Calculated properties

At the DFT-PBEsol level, tetragonal indium aluminum telluride In2AlTe4 [I-4] shows an enthalpy of formation of -0.24 eV/atom.

According to DFT-PBEsol, hexagonal ScIrNiGa intermetallic [P63mc] has an enthalpy of formation of -0.63 eV/atom.

According to DFT-PBEsol, CuAlS2 [P-4m2] has an enthalpy of formation of -0.83 eV/atom.

According to DFT-HSE06, tetragonal vanadium osmium silicide V5OsSi2 [P-4m2] (remark: doubtful: it includes the strain energy of another functional's geometry) has an enthalpy of formation of -0.69 eV/atom.

According to DFT-PBEsol, monoclinic CdO4S [C2/c] has an enthalpy of formation of -1.41 eV/atom. As measured, CdO4S (Pmn21) has a formation enthalpy of -935 kJ/mol (298 K).

At the DFT-PBEsol level, Ca4Ir2NiPtN4 [Fmmm] shows an enthalpy of formation of -0.73 eV/atom.

According to DFT-r2SCAN, In2AlSe4 [P-42c] has an enthalpy of formation of -0.68 eV/atom.

According to MACE-MPA-0 (machine-learned potential), trigonal Ag2PtCu4Al3 intermetallic [P3m1] has an enthalpy of formation of -0.08 eV/atom.

At the DFT-r2SCAN level, trigonal ordered Ta0.5Nb0.5Ru2 [P-3m1] shows an enthalpy of formation of -0.13 eV/atom.

According to DFT-HSE06, triclinic Au3CuNi2Pt6Rh4 [P1] (remark: doubtful: it includes the strain energy of another functional's geometry) has an enthalpy of formation of -0.06 eV/atom.

According to DFT-HSE06, cubic scandium bismuth nitride Sc3BiN [Pm-3m] has an enthalpy of formation of -1.04 eV/atom.

At the DFT (LDA) level, trigonal RuAg3Co2 intermetallic [P3m1] (remark: doubtful: it includes the strain energy of another functional's geometry) shows an enthalpy of formation of 0.31 eV/atom.

At the DFT-r2SCAN level, rhombohedral V3W3RhGa intermetallic [R3] shows an enthalpy of formation of -0.13 eV/atom.

At the TPSS level, monoclinic AsLa3OS2 [C2/m] (remark: doubtful: it includes the strain energy of another functional's geometry) shows an enthalpy of formation of -2.27 eV/atom.

According to DFT-HSE06, monoclinic AlAs2In3N2 [Cm] (remark: doubtful: it includes the strain energy of another functional's geometry) has an enthalpy of formation of -0.09 eV/atom.

At the DFT-r2SCAN level, monoclinic AsBe2P3Sn2 [C2] shows an enthalpy of formation of -0.29 eV/atom.

At the SevenNet-0 (machine-learned potential) level, orthorhombic sodium gold hydride Na4AuH3 [Fmmm] shows an enthalpy of formation of -0.12 eV/atom.

According to PET-OMat-S (machine-learned potential), trigonal CdHg5S3Se3 [P3m1] has an enthalpy of formation of -0.23 eV/atom.

At the DFT-HSE06 level, trigonal thallium cadmium chromium iodide TlCdCrI6 [P312] (remark: doubtful: it includes the strain energy of another functional's geometry) shows an enthalpy of formation of -0.74 eV/atom.

At the SOGGA11 level, tetragonal Ta4RhAl intermetallic [I422] shows an enthalpy of formation of -0.26 eV/atom.

According to DFT-r2SCAN, Ti4Si3Ge [P2/m] has an enthalpy of formation of -0.51 eV/atom.

According to BEEF-vdW, orthorhombic hafnium nickel oxide Hf3NiO [Cmcm] has an enthalpy of formation of -1.28 eV/atom.

At the DFT-PBEsol level, trigonal PdAuAl2 intermetallic [P-3m1] shows an enthalpy of formation of -0.51 eV/atom.

At the DFT-r2SCAN level, tetragonal PbPd6Bi intermetallic [P4/mmm] shows an enthalpy of formation of -0.28 eV/atom.

According to MS2, triclinic GeLi4S6Si [P1] (remark: doubtful: it includes the strain energy of another functional's geometry) has an enthalpy of formation of -1.09 eV/atom.

At the DFT-r2SCAN level, rhombohedral Mg2STe3Zn2 [R3m] shows an enthalpy of formation of -0.83 eV/atom.

According to DFT-PBEsol, Sn2GeSiO8 [I-4] has an enthalpy of formation of -1.92 eV/atom.

According to r2SCAN+rVV10, RuPtAl2 [Fmm2] (remark: doubtful: it includes the strain energy of another functional's geometry) has an enthalpy of formation of -0.98 eV/atom.

At the DFT-HSE06 level, orthorhombic palladium aluminum antimonide Pd6AlSb [Amm2] (remark: doubtful: it includes the strain energy of another functional's geometry) shows an enthalpy of formation of -0.69 eV/atom.

According to TPSS, tetragonal VMn2 intermetallic [I4/mmm] (remark: doubtful: it includes the strain energy of another functional's geometry) has an enthalpy of formation of -0.12 eV/atom.

At the PET-OMat-S (machine-learned potential) level, SrCuNiP2 [C2] shows an enthalpy of formation of -0.68 eV/atom.

According to rev-vdW-DF2, monoclinic ordered WTe0.75Se1.25 [Cm] has an enthalpy of formation of -0.35 eV/atom.